Computed values

When In4AsBi3 in P-43m is calculated with r2SCAN+D3(BJ) (remark: doubtful: it includes the strain energy of another functional's geometry), the formation energy from the elements is -0.09 eV per atom. When NbC in P-6m2 is calculated with RPA@r2SCAN, the formation energy from the elements is -0.21 eV per atom. As measured, NbC (Fm-3m) has a formation enthalpy of -33.2 kcal/mol (298 K). When TiPtPd2 in Cmcm is calculated with SevenNet-0 (machine-learned potential), the formation energy from the elements is -0.76 eV per atom. We ran MACE-MPA-0 (machine-learned potential) on KLiSO4 in F-43m and found that its formation energy from the elements is -2.02 eV per atom. When BeInAlSe4 in I-4 is calculated with r2SCAN+rVV10, the formation energy from the elements is -0.87 eV per atom. When LiAg2Al3O6 in C2/m is calculated with MACE-MPA-0 (machine-learned potential), the formation energy from the elements is -2.25 eV per atom. When Sr2CaAu3Si6 in C2/m is calculated with DFT-HSE06, the formation energy from the elements is -0.29 eV per atom. When Ir3CuAl4 in P4/mmm is calculated with LAK (remark: doubtful: it includes the strain energy of another functional's geometry), the formation energy from the elements is -0.87 eV per atom. When BaCdCu2P2 in P-3m1 is calculated with AM05 (remark: doubtful: it includes the strain energy of another functional's geometry), the formation energy from the elements is -0.40 eV per atom. When ZrRuNiZn in Pmmm is calculated with DFT (LDA), the formation energy from the elements is -0.43 eV per atom. We ran PET-OMat-S+D3(BJ) (machine-learned potential) on LaScIn2N4 in C2/m and found that its formation energy from the elements is -0.80 eV per atom. When Ti6CO2 in P-31m is calculated with DFT-HSE06 (remark: doubtful: it includes the strain energy of another functional's geometry), the formation energy from the elements is -1.49 eV per atom. When Ta7WN8 in P-3m1 is calculated with DFT-PBEsol, the formation energy from the elements is -1.04 eV per atom. When GaAl2B2P5 in R3m is calculated with DFT-r2SCAN, the formation energy from the elements is -0.34 eV per atom. We ran mBEEF on TiSiC2 in Pmn2_1 (remark: doubtful: it includes the strain energy of another functional's geometry) and found that its formation energy from the elements is -0.21 eV per atom. When Sc3Rh2Ag in P4/mmm is calculated with r2SCAN+rVV10, the formation energy from the elements is -0.81 eV per atom.